According to MACE-MPA-0 (machine-learned potential), Mg3Au2In4 (C2/m) (remark: doubtful: it relaxed to a cell whose proportions differ from the given one's by over 8%) has an elastic Debye temperature θ_D of 128.8 K.
At the MACE-MPA-0 (machine-learned potential) level, GaAlPSb (Cm) shows an elastic Debye temperature θ_D of 322.5 K.
According to MACE-MPA-0 (machine-learned potential), Mn2Fe2NiPd2 (I4mm) has an elastic Debye temperature θ_D of 340.3 K.
At the PBEsol level, HfCoSi3 (Cmmm) shows an elastic Debye temperature θ_D of 492.7 K.